DFT results

Task: estimate the r²SCAN result for monoclinic titanium orthosilicate (space group P2) (under uniaxial strain of +1.5% in the [010] direction).
Answer: unit cell dimension a 5.751 Å, cell length b 5.336 Å, c lattice constant 9.136 Å, density 2.487 g/cc, mean nearest-neighbor separation 1.672 Å and shortest bond length from Ti to its first coordination sphere 1.802 Å